Task: estimate the transition-state theory on HSE06-D3(BJ)//r2SCAN+rVV10 result for the reaction O-[C3H9Si]* + Hf(OtBu)4 → O-Hf(OtBu)3* + [C3H9Si]OtBu (Hf(OtBu)4 = tetrakis(tert-butoxo)hafnium) at a full inhibitor layer of (dimethylamino)trimethylsilane (bound by SiMe3(NMe2) + H* → SiC3H9* + C2H7N; 2.8 per nm²) on amorphous SiO2 with 4.1 OH per nm² (1.45 nm² cell, gas at 10 Pa) (remark: not checked against measurements; one patch of a glass that a learned potential made; the slab has a lower form; with estimated vibrations).
Answer: log10 of the forward rate constant from the adsorbed state (s⁻¹) at 250 °C -20.4

Task: estimate the transition-state theory on rev-vdW-DF2//r2SCAN+rVV10 result for the reaction O-[C5H13O2Si]* + MoCl5 → O-MoCl4* + [C5H13O2Si]Cl at a full inhibitor layer of trimethoxy(propyl)silane (bound by Si(nPr)(OMe)3 + H* → SiC5H13O2* + CH4O; 1.8 per nm²) on TiN(111), with a full layer of O in the places of the next N, and H on one O in three (1.62 nm² cell, gas at 10 Pa) (remark: not checked against measurements; each molecule is taken to wait as the bound ion; the adsorbed precursor is ionized, so this holds only at about one per cell; with estimated vibrations).
Answer: log10 of the forward rate constant from the adsorbed state (s⁻¹) at 400 °C -4.3

Q: What does transition-state theory on rev-vdW-DF2//r2SCAN+rVV10 give for the reaction SiMe3(NEt2) → SiMe3* + NEt2* (SiMe3(NEt2) = (diethylamino)trimethylsilane) on OH-terminated amorphous Al₂O₃ (7.2 OH nm⁻²) (1.11 nm² cell, gas at 10 Pa) (remark: this method missed its lab check on sticking probabilities; one patch of a glass that a learned potential made; the slab has a lower form; with estimated vibrations)?
A: The log10 of the forward rate constant from the adsorbed state (s⁻¹) at 250 °C is -5.0.

Task: estimate the transition-state theory on optB88-vdW//r2SCAN+rVV10 result for the reaction HfCl4 → HfCl3* + Cl* at a full inhibitor layer of 3-hexyne (bound by hexyne + H* → C6H11*; 2.5 per nm²) on OH-terminated amorphous HfO₂ (6.7 OH nm⁻²) (1.19 nm² cell, gas at 10 Pa) (remark: not checked against measurements; a lower path may exist; from a constrained structure, not a true saddle; includes a rearrangement of the surface; one patch of a glass that a learned potential made; the top may be a constrained point on the way into the layer; with estimated vibrations).
Answer: log10 of the forward rate constant from the adsorbed state (s⁻¹) at 250 °C -1.6

Task: estimate the transition-state theory on ωB97M-V//r2SCAN+rVV10 result for the reaction BuSH → SBu* + H* (by S-H scission, opening one of the surface's Si-N bonds; BuSH = butanethiol) on β-Si₃N₄(0001) with 6.0 Si-H/nm² and 6.0 NH/nm² (1.50 nm² cell, gas at 10 Pa) (remark: r2SCAN+rVV10 missed its lab check on sticking probabilities; a lower path may exist; with estimated vibrations).
Answer: log10 of the forward rate constant from the adsorbed state (s⁻¹) at 250 °C -8.5

Task: estimate the transition-state theory on optB88-vdW//r2SCAN+rVV10 result for the reaction SiMe3(OMe) → SiMe3* + OMe* (SiMe3(OMe) = methoxytrimethylsilane) on clean (110) facet of W (1.13 nm² cell, gas at 10 Pa) (remark: r2SCAN+rVV10 missed its lab check on sticking probabilities; with estimated vibrations).
Answer: log10 of the forward rate constant from the adsorbed state (s⁻¹) at 250 °C 5.4

Task: estimate the transition-state theory on optB88-vdW//r2SCAN+rVV10 result for the reaction O-[C3H9Si]* + MoCl5 → O-MoCl4* + [C3H9Si]Cl at a full inhibitor layer of (dimethylamino)trimethylsilane (bound by SiMe3(NMe2) + H* → SiC3H9* + C2H7N; 3.0 per nm²), less one molecule per cell, on hydroxylated m-ZrO₂(-111) slab carrying 4.5 bridging OH per nm² (1.33 nm² cell, gas at 10 Pa) (remark: not checked against measurements; an unconfirmed saddle; other bonds change too; with estimated vibrations).
Answer: log10 of the forward rate constant from the adsorbed state (s⁻¹) at 400 °C 3.7

Task: estimate the transition-state theory on rev-vdW-DF2//r2SCAN+rVV10 result for the reaction Hacac → acac* + H* (by O-H scission; Hacac = acetylacetone (enol)) on clean (110) facet of Mo (1.12 nm² cell, gas at 10 Pa) (remark: this method missed its lab check on sticking probabilities; with estimated vibrations).
Answer: log10 of the forward rate constant from the adsorbed state (s⁻¹) at 250 °C 8.1

Q: What does transition-state theory on rev-vdW-DF2//r2SCAN+rVV10 give for the reaction HfCp(NMe2)3 → Hf(C5H5)(NMe2)2* + NMe2* (HfCp(NMe2)3 = (cyclopentadienyl)tris(dimethylamido)hafnium) at a full inhibitor layer of ethanol (bound by EtOH → C2H5O* + ½ H2; 5.7 per nm²) on clean (0001) facet of Ru (1.57 nm² cell, gas at 10 Pa) (remark: not checked against measurements; an unconfirmed saddle; includes a rearrangement of the surface; the inhibitors move aside, over an unknown barrier; with estimated vibrations)?
A: The log10 of the forward rate constant from the adsorbed state (s⁻¹) at 250 °C is -8.7.

Task: estimate the transition-state theory on rev-vdW-DF2//r2SCAN+rVV10 result for the reaction SiMe2(NMe2)2 → SiMe2(NMe2)* + NMe2* (SiMe2(NMe2)2 = bis(dimethylamino)dimethylsilane) on OH-terminated amorphous Ta₂O₅ (4.7 OH nm⁻²) (1.27 nm² cell, gas at 10 Pa) (remark: this method missed its lab check on sticking probabilities; one patch of a glass that a learned potential made; the slab has a lower form; with estimated vibrations).
Answer: log10 of the forward rate constant from the adsorbed state (s⁻¹) at 250 °C 3.8

Q: What does transition-state theory on rev-vdW-DF2//r2SCAN+rVV10 give for the reaction Hf(NMe2)4 → Hf(NMe2)3* + NMe2* (Hf(NMe2)4 = tetrakis(dimethylamido)hafnium) at a full inhibitor layer of bis(dimethylamino)dimethylsilane (bound by SiMe2(NMe2)2 + H* → SiC4H12N* + C2H7N; 1.4 per nm²) on Cu₂O(100) slab with 5.6 bridge-bonded OH per nm² (native Cu oxide model) (1.43 nm² cell, gas at 10 Pa) (remark: not checked against measurements; from a constrained structure, not a true saddle; with estimated vibrations)?
A: The log10 of the forward rate constant from the adsorbed state (s⁻¹) at 250 °C is -10.3.

Q: What does transition-state theory on rev-vdW-DF2//r2SCAN+rVV10 give for the reaction Hf(NMe2)4 → C8H23HfN4* + H* (by C-H scission; Hf(NMe2)4 = tetrakis(dimethylamido)hafnium) at a full inhibitor layer of butylphosphonic acid (bound by BuPO3H2 → PC4H10O3* + ½ H2; 5.4 per nm²), less one molecule per cell, on clean (111) facet of Cu (1.48 nm² cell, gas at 10 Pa) (remark: not checked against measurements; a surface atom is drawn up, over an unknown barrier; from a constrained structure, not a true saddle; the inhibitors move aside, over an unknown barrier; the reference layer relaxed to a lower form; with estimated vibrations)?
A: The log10 of the forward rate constant from the adsorbed state (s⁻¹) at 250 °C is -20.7.